Task: estimate the HSE06-D3(BJ)//r2SCAN+rVV10 result for the etch step (*O)2ZrF2 + HF(g) + H2O(g) → (*O)ZrF3···*OH + H2O(g) (HF adding across the Zr-O back bond, with H2O as the proton's relay; once the site has reacted with 1 HF; Zr in place of the reacting Si atom; the site also has a dative bond to *OH) on α-cristobalite SiO2(101) with 4.9 single silanols per nm² (1.63 nm² cell) (remark: not checked against measurements; a lower adsorbed state, with the proton already passed, may exist).
Answer: total binding energy of the two coadsorbed reactants relative to the free molecules and surface (negative if bound) -1.61 eV